First-principles data

Formula; Space group; Case; Functional; Remark; Result
amorphous InGaZnO4 (cooled at 270 K/ps); -; "H atom (neighbours In at 1.92 Å (which has 3 O), In at 1.93 Å (4 O); nearest O at 2.59 and 2.63 Å) at an O vacancy holding one H (charge 0; as H on metal; the missing O was bonded to 2 In and 1 Zn; nearest metals In at 1.8 Å, In at 2.0 Å, In at 2.6 Å, Ga at 3.2 Å and Ga at 3.3 Å)"; LAK on r2SCAN geometries; "a learned potential made the glass; this form is never the stable one in HSE06"; net s spin on the atom (in its PAW sphere) 0.015 electrons
gas-phase reaction B(allyl)Cl2 → BCl2 + allyl; -; -; r2SCAN-D4//PBE0-D3(BJ); not checked against measurements; bond dissociation enthalpy at 298 K 328.9 kJ/mol
(111) facet of MgO, hydroxylated to 13.1 bridging OH per nm²; -; "C atom (in C6H6N; bonded to H and 2 C; one of 5 alike) of the adsorbed product of the step OH* + aniline → NHPh* + H2O, 1.09 nm⁻² coverage"; HSE06 ΔSCF on r2SCAN+rVV10 geometries; "not checked against measurements; the product may have lower forms"; core-level C 1s binding-energy shift (relative to C bonded to H and 2 C in gaseous aniline, 1.39 and 1.40 Å from its heavy neighbours) -2.82 eV
interstitial H at the Si-terminated CoSi2(111)/N-terminated WC-type TaN(0001) coincidence interface; -; interfacial solute density of one atom per 0.86 nm², 7:12 surface cells in coincidence at 10.9°, TaN side strained by -2.2% and -2.2%; r2SCAN; "this method missed its lab check; an idealized interface, with no sites tried inside the TaN; a lower structure may exist; the clean interface may be only metastable; the conductor would break within itself first; the fracture surfaces are metastable"; "Rice-Wang change in the work of separation per solute atom (negative if embrittling) (solute on the TaN fracture surface) -1.31 eV; change in the work of separation per area (solute on the TaN fracture surface) -0.25 J/m²"
reaction AlH3(N(CH3)3)(g) + MoO2I2(g) → Mo(s) + 1/2 AlI3(g) + 1/2 AlI(g) + HCN(g) + 2 CO(g) + 11/2 H2(g); -; -; optB88-vdW//rev-vdW-DF2; this method missed its lab check, putting depositions too far uphill; "electronic reaction energy 5.57 eV; reaction free energy with each gas at 1 bar (200 °C) -0.28 eV; reaction free energy with each gas at 1 bar (300 °C) -1.29 eV; reaction free energy with each gas at 1 bar (400 °C) -2.30 eV"
Nb(CH3)3Cl + SiH3Cl abstraction channel of the gas-phase Nb(CH3)3Cl2 + SiH3 reaction; -; -; PW6B95-D3(BJ)//ωB97X-D3(BJ); the same calculation in ωB97M-V missed its lab check on transition metals' reaction enthalpies; reaction enthalpy at 298 K -79.5 kJ/mol
amorphous oxide with a metal composition of In:Ga:Zn = 5:1:6; -; Zn atom (bonded to 5 O at 1.96 to 2.27 Å), pristine, quenched model 1; HSE06 on r2SCAN geometries; "such values missed their lab check; a learned potential made the glass; the sign means little, as η is near 1"; quadrupole coupling C_Q of ⁶⁷Zn -24.9 MHz
Ti-site-substituted SrTiO3 in the perovskite structure (1 Hf per 4 f.u.); -; coherent epitaxial (001) film on SrRuO3, P1 symmetry, pseudocubic a ≤ b, single-domain state at 0 K and constant strain; PBEsol; "the same calculation in r2SCAN+rVV10 missed its lab check; functionals give different space groups; for one orientation of the dopants; the cell is polar, so this may be a frozen ferroelectric's response; r2SCAN+rVV10 missed a lab check of how strain shifts anatase's soft mode; omits the quantum motion that keeps real SrTiO3 non-polar"; "polarization induced by 1 MV/cm (normal to the film, in the softer sense) 4.08 μC/cm²; energy density stored at 1 MV/cm (normal to the film, in the softer sense) 2.10 J/cm³"
gas-phase reaction HfCl(OiPr)3 → HfCl(OiPr)2 + OiPr; -; -; r2SCAN-D4//PBE0-D3(BJ); not checked against measurements; bond dissociation enthalpy at 298 K 481.8 kJ/mol
a-SiO2 surface, F surface density 4.1 nm⁻²; -; ligand transfer F* + BCl3 → Cl* + BFCl2, which hands Cl to a top Si atom (originally bonded to 3 O and 1 F), in-plane supercell area: 1.45 nm2; ωB97M-V//r2SCAN+rVV10 with a CCSD(T) cluster correction; "r2SCAN+rVV10 missed its lab check on barriers; one patch of a glass that a learned potential made"; "activation barrier (from the adsorbed state) 1.77 eV; transition-state energy (relative to the separated reactants) 1.30 eV; reverse barrier (from the adsorbed products) 1.47 eV; overall barrier (largest rise from any state to a later one, desorption included) 1.77 eV"
pristine iridium (111) substrate; -; "surface Ir atom (bonded to 9 Ir, and to Cl of the adsorbate; level with the adsorbate-free surface's top heavy atom; one of 4 alike) beside the adsorbed product of the step TaCl5 → TaCl4* + Cl*, 0.98 nm⁻² coverage"; PBEsol ΔSCF on r2SCAN+rVV10 geometries; "its lab check passed, but had no case like this; the product may have lower forms"; "core-level Ir 4f7/2 binding energy (from the Fermi level, calibrated to one measured line) 60.46 eV; core-level Ir 4f7/2 binding-energy shift (relative to the substrate's own line) -0.35 eV"
wurtzite-type AlN with boron substituted on 25% of the cation sites; -; 0 GPa, Al36B12N48 quasirandom supercell, single configuration, one polar domain; PBEsol; the same calculation in r2SCAN+rVV10 missed its lab check; "piezoelectric constant d33 4.5 pm/V; piezoelectric constant d31 -2.3 pm/V; piezoelectric constant d15 -1.8 pm/V; piezoelectric constant d33,f of a clamped film (along c) 3.07 pm/V"
pristine ruthenium (0001) substrate; -; Zr atom (bonded to 4 Cl, and to Ru of the surface) of intact adsorbed ZrCl4, 0.99 nm⁻² coverage; r2SCAN ΔSCF on r2SCAN+rVV10 geometries; "its lab check passed, but had no case like this; its calibration, in a metal, may not carry over; less sure for a transition metal in a compound"; core-level Zr 3d5/2 binding energy (from the Fermi level, calibrated to one measured line) 180.12 eV
amorphous oxide with a metal composition of In:Ga:Zn = 1:3:2; -; "Ga atom (neighbours O at 1.83, 1.85, 1.97 and 2.23 Å; H at 1.56 Å; nearest metal Zn at 3.02 Å; 1.56 Å from the defect) at an O vacancy holding two H (charge 0; as two H on metals; the missing O was bonded to 2 Ga and 1 Zn; nearest metals Ga at 1.9 Å, Ga at 2.0 Å, Zn at 2.2 Å, Ga at 3.1 Å and Ga at 3.2 Å)"; r2SCAN; "not checked against measurements; a learned potential made the glass; with the core hole its sign may differ"; "initial-state Ga 1s binding-energy shift (relative to its element's mean in the defect-free film) -0.25 eV; initial-state Ga 1s binding-energy shift (relative to the same atom without the defect) -0.29 eV"
Ca adatom on free-standing graphene with a divacancy having 4 edge C atoms substituted by O; -; at its adsorption site; r2SCAN+rVV10; -; "Bader charge of Ca 1.57 e; Hirshfeld moment of Ca 0.00 μB; net spin moment 0 μB; shortest Ca-O distance 2.14 Å; shortest Ca-C distance 2.35 Å"
hydroxylated α-Al2O3 (0001) facet with bridge-bonded OH at a surface concentration of 15.3/nm²; -; "surface O atom (bonded to Al, and to Ti of the adsorbate; accepting an H bond from O; 0.2 Å above the adsorbate-free surface's top heavy atom) beside the adsorbed product of the step O-H* + O-TiCl3* → (O)2TiCl2* + HCl (earlier: TiCl4 binds at O-H and loses Cl as HCl), 0.73 nm⁻² coverage"; r2SCAN on r2SCAN+rVV10 geometries; the product may have lower forms; "Bader charge of O (ground state) -1.26 e; Bader charge of O (with the core hole, counting its charge) -0.79 e"
bare Cu(111); -; "reaction HfCp2Cl2 → C10H9Cl2Hf* + H* (by C-H scission; HfCp2Cl2 = dichlorobis(cyclopentadienyl)hafnium), 0.88 nm² cell"; optB88-vdW//r2SCAN+rVV10; not checked against measurements; reaction energy (from the separated reactants to the adsorbed products) -0.17 eV
the reaction Al(CH3CH(CH2)CH3)2Br* → Al(CH3CH(CH2)CH3)2* + Br* on Al-terminated γ-TiAl(110); -; -; rev-vdW-DF2; -; "Al-Br distance in the transition state (breaking bond) 3.15 Å; magnitude of the transition state's imaginary frequency (rigid slab) 33 cm-1; net Bader charge on the adsorbate in the transition state -1.22 e; zero-point correction to the forward barrier -0.01 eV"
reaction Mo(NH2)(Cp)* → Mo(NH2)* + (Cp)* on Mo/N-terminated β-Mo2N(001); -; -; rev-vdW-DF2; this method puts whole depositions too far uphill; reaction energy (each species adsorbed separately) 0.82 eV
3C-GaP; -; O interstitial defect, q = -2; PBEsol; -; on-site force constant of O (in any direction) 9.9 eV/Å²
a-HfO2 slab with 6.7 surface OH per nm²; -; reaction Hf(MeCp)2Me(OMe) → Hf(MeCp)2(OMe)* + Me* (Hf(MeCp)2Me(OMe) = methoxo(methyl)bis(methylcyclopentadienyl)hafnium), 1.19 nm² periodic slab model; r2SCAN+rVV10; "this method missed its lab check on barriers; a lower path may exist; one patch of a glass that a learned potential made; other bonds change too"; "activation barrier (from the adsorbed state) 1.59 eV; transition-state energy (relative to the separated reactants) 0.04 eV"
the bcc W(110) / 1 atomic plane of rock-salt TiN(001) / bcc W(110) junction; -; listed from the bottom up, matched at 15:12:15 surface cells, strained by up to 2.2%, each crystal's close-packed rows turned from the last one's by 8° then 8°; PBEsol + Landauer transport; "the same calculation in r2SCAN missed its lab check on sharp joins of pure metals; an idealized interface; a layer is distorted or partly rebuilt; a lower structure may exist"; "specific resistance 1.90 fΩ m²; mean electron reflection probability 62.7 %; Landauer conductance per area 0.3304 ×10¹⁵ S/m²"
wurtzite Al0.67Sc0.33N with charge-compensating vacancies on 2.08% of cation sites and 2.08% of N sites; -; 0 GPa, Al31Sc16N47 quasirandom supercell, single configuration, one polar domain; r2SCAN; -; "piezoelectric constant d33 24.5 pm/V; piezoelectric constant d31 -8.4 pm/V; piezoelectric constant d15 -2.1 pm/V; piezoelectric constant d33,f of a clamped film (along c) 13.49 pm/V"
AlN; P63mc, no. 186; WZ, [10-10] compression, other σij = 0; r2SCAN; -; "volume change (at 12% compressive strain) -5.8 %; volume change (at 14% compressive strain) -6.8 %; volume change (at 15% compressive strain) -7.2 %; volume change (at 16% compressive strain) -7.7 %"
reaction of the SiO2 model cluster Si(OH)2F-OSiH3 with two molecules of HF in water that breaks the Si–O bond; -; 3 extra explicit H2O, [preassociated etchant] = 1 M, associative mechanism; ωB97M-V/C-PCM//B3LYP-D4; "this method missed its lab check; the change with temperature is unreliable"; log10 of the Eyring rate per bond in s⁻¹ (80 °C, 1 mol/L of preassociated etchant) 2.9
Be/Si co-doped rocksalt AlN with 12.5% Be and 12.5% Si on the cation sites; -; cell and ions relaxed to zero stress, single Al36Be6Si6N48 SQS cell; r2SCAN; not checked against measurements; lattice constant a 3.997 Å
GaN(0001) with its top Ga layer fully capped by OH and H2O in a 3:1 ratio; -; "surface O atom (bonded to Ga, and to Si of the adsorbate; 0.1 Å above the adsorbate-free surface's top heavy atom) beside the adsorbed product of the step O-H* + SiMe3(NMe2) → O-SiMe3* + HNMe2, 0.95 nm⁻² coverage"; r2SCAN on r2SCAN+rVV10 geometries; "the slab has an unscreened polarization field; the surface is metastable, as it has a lower form; the product may have lower forms"; "Bader charge of O (ground state) -1.51 e; Bader charge of O (with the core hole, counting its charge) -0.87 e"
amorphous In-Ga-Zn oxide (In:Ga:Zn = 1:1:4); -; "O atom (bonded to 1 In, 1 Ga and 1 Zn; 3.83 Å from the defect) at interstitial H (charge -1; as a hydroxyl; nearest metals Zn at 2.5 Å, Zn at 2.6 Å, In at 2.7 Å, In at 2.8 Å and Zn at 2.9 Å)"; r2SCAN; "such values missed their lab check; a learned potential made the glass; it may ionize in a larger cell; metals trap two of the electrons, and in HSE06 such forms are almost never as stable as charge +1"; "quadrupole coupling C_Q of ¹⁷O -3.02 MHz; field-gradient asymmetry η 0.53"
third transition state in the aqueous cleavage of the Ge-O bond of GeCl3-OGeH3 (a cluster model of GeO2) by acid hydrolysis with H3O⁺; -; "3 further explicit waters, etchant at 1 mol/L, associative path; at this point: H transfer"; ωB97M-V/SMD//B3LYP-D4; -; "Ge-O Wiberg bond order (bond to the leaving group) 0.44; intrinsic atomic orbital charge on the central Ge 1.27 e; intrinsic atomic orbital charge on the leaving O -0.77 e"
aqueous cleavage of the Sn-O bond of Sn(CH3)(OH)2-OSn(OH)2CH3 (a cluster model of a tin-oxo resist) by HO2⁻ (keeping its O-O bond); -; 3 additional explicit H₂O, etchant at 1 mol L⁻¹, path starting with binding of the new group at the metal center; ωB97M-V/C-PCM//B3LYP-D4; "this method missed its lab check; the change with temperature is unreliable; rough, as its top isn't a saddle; the metal has fewer neighbors than in many solids, so may react far more easily than its film; the metal may hold too few waters; ωB97M-V's barriers on metals are below measured ones; forms with a further bridge, which can be much lower, were left out"; log10 of the Eyring rate per bond in s⁻¹ (80 °C, 1 mol/L of etchant) 6.2
Ti(OMe)4 adsorbed on bare NiAl(110); -; molecularly adsorbed at 1.08 per nm²; r2SCAN+rVV10; -; "net Bader charge on the adsorbate -0.98 e; work function change on adsorption -1.45 eV"
amorphous GaZnO_x (Ga/Zn = 1/2); -; "Zn atom (bonded to 4 O; 3.77 Å from the defect) at interstitial H (charge +1; as a hydroxyl; nearest metals Zn at 2.5 Å, Zn at 2.7 Å, Zn at 2.8 Å, Ga at 2.8 Å and Ga at 3.1 Å)"; HSE06 on r2SCAN geometries; "such values missed their lab check; a learned potential made the glass; includes a lasting rearrangement of the glass"; quadrupole coupling C_Q of ⁶⁷Zn 18.7 MHz